Q: What does r2SCAN+SOC give for W2IrRh [P4/mmm]?
A: The computed band-gap energy is 0.00 eV.

Q: What does PET-OMAD-S (machine-learned potential) give for B5N3As2 [Imm2]?
A: The Hill shear modulus is 179.2 GPa, the Hill-averaged Young's modulus is 423.6 GPa, the Poisson's ratio (Hill) is 0.182, the aggregate compressional wave velocity V_P is 9.820 km s⁻¹, the transverse sound velocity v_t of the polycrystalline aggregate is 6.122 km s⁻¹ and the θ_D from the mean sound velocity is 982.4 K.

Q: What does r2SCAN give for Sr2AuAs [Fm-3m]?
A: The volume is 27.6 Å³ per atom.

Task: estimate the PBEsol result for NaFeO6Br [P312] (on the lattice of NaFeO6I).
Answer: net spin moment 0.22 μB per atom

Q: What does r2SCAN+D3(BJ) give for Pt3Se4Te2 [P3m1] (at 2 GPa)?
A: The volume change is -3.814 %.

Task: estimate the PBEsol result for KCdSbCl6 [P312] (-3% biaxial strain in the (0001) plane).
Answer: lowest Γ-point phonon frequency excluding acoustic modes (imaginary reported as negative) 36.07 cm^-1, average high-frequency dielectric constant 3.267, n_avg (long-wavelength limit, mean over directions) 1.808 and extraordinary minus ordinary refractive index -0.193

Q: What does PBEsol give for Al2BP2As [P3m1] (remark: doubtful)?
A: The average high-frequency dielectric constant is 9.790 and the n_avg (long-wavelength limit, mean over directions) is 3.129.

Task: estimate the LDA+U result for sphalerite (zinc sulfide) (+2% biaxial strain in the (110) plane, other dimensions held).
Answer: energy relative to the unstrained structure 8.161 meV/atom and half-trace of the in-plane stress tensor (compression negative) 3.827 GPa